Computed values

TcAsP3 (space group P-1) by r2SCAN meta-GGA → ΔH_f -0.39 eV per atom
CsTiBO4 (space group P63mc, No. 186) by r2SCAN meta-GGA → ΔH_f -2.80 eV per atom
Ba2AlSbO6 (space group Fm-3m, No. 225) by r2SCAN meta-GGA → ΔH_f -2.70 eV per atom
K2PtAs2 (space group Cmmm, No. 65) by optB86b-vdW → ΔH_f -0.46 eV per atom
Cs7Th6Br6Cl25 (space group R-3, No. 148) by r²SCAN+rVV10 → ΔH_f -2.44 eV per atom
SbF3 (space group I-43m, No. 217) by r²SCAN+D4 → ΔH_f -2.45 eV per atom; vs expt.: SbF3 (orthorhombic, Ama2): formation enthalpy -2.372 eV/atom (298 K)
NaCaAl4 (space group Pmma, No. 51) by r2SCAN meta-GGA → ΔH_f -0.17 eV per atom
Na2PbHfSi2O8 (space group P-3m1) by HSE06 hybrid DFT → ΔH_f -2.57 eV per atom
Ti3Ge (space group I-4, No. 82) by r2SCAN meta-GGA → ΔH_f -0.48 eV per atom
NaTlSe2 (space group R-3m) by r²SCAN+rVV10 → ΔH_f -0.66 eV per atom
KSrZr2F11 (space group Immm, No. 71) by r2SCAN meta-GGA → ΔH_f -3.99 eV per atom
BiUTaO6 (space group P-1, No. 2) by DFT (PBEsol) → ΔH_f -2.53 eV per atom
BaCaMn2As4 (space group Pmn21) by r2SCAN meta-GGA → ΔH_f -0.93 eV per atom
Mg3MnS4 (space group Cmmm) by r2SCAN meta-GGA → ΔH_f -1.52 eV per atom
RbAgHgTe2 (space group I-4m2, No. 119) by r2SCAN meta-GGA → ΔH_f -0.53 eV per atom
CsNaSb2 (space group C2221) by HSEsol → ΔH_f -0.45 eV per atom
K2AgCuF6 (space group P4/mbm, No. 127) by r2SCAN meta-GGA → ΔH_f -2.22 eV per atom
NaAg2PO4 (space group I-42m) by HSE06 hybrid DFT → ΔH_f -1.50 eV per atom
Cu2ZnTiS4 (space group P222, No. 16) by r2SCAN meta-GGA → ΔH_f -0.80 eV per atom
Sr3Ti2Nb4O11 (space group P4/mmm) by r2SCAN meta-GGA → ΔH_f -2.86 eV per atom
RhF7 (space group Fmm2, No. 42) by r2SCAN meta-GGA → ΔH_f -1.06 eV per atom
AgIO3 (space group C2) by DFT (PBEsol) → ΔH_f -0.26 eV per atom; vs expt.: AgIO3 (Pca21): formation enthalpy -171.1 kJ/mol (298 K)
MnVO4 (space group Cc) by r²SCAN+U → ΔH_f -2.17 eV per atom
Na2Be2AsP (space group Pmma, No. 51) by HSEsol → ΔH_f -0.50 eV per atom